Computed values

Na2Sn5Bi in I4/mmm
functional: PBEsol
electronic DOS in a window of about ±0.4 eV centered on the Fermi energy: 0.427 states/eV per atom